## amorphous In-Ga mixed oxide with a molar In-to-Ga ratio of 1:1, O atom (bonded to 1 In and 2 Ga; 1.89 Å from the defect) at interstitial H (charge +1; as a hydroxyl; nearest metals In at 2.7 Å, In at 2.7 Å, Ga at 2.8 Å, In at 2.8 Å and In at 2.9 Å)
LAK on r2SCAN geometries results
remark: such values missed their lab check; a learned potential made the glass; includes a lasting rearrangement of the glass
quadrupole coupling C_Q of ¹⁷O: 4.39 MHz

## free-standing (110) film of 5 cation layers cut from zinc blende (F-43m) GaN, indexing cell: 4.5 × 4.5 × 4.5 Å, adsorbates: none
r2SCAN+rVV10 results
remark: not checked against measurements
effective coordination number in cation layer 1 (counted from the surface, mean of both faces): 2.9
effective coordination number in cation layer 2 (counted from the surface, mean of both faces): 4.0
effective coordination number in cation layer 3 (counted from the surface, mean of both faces): 4.0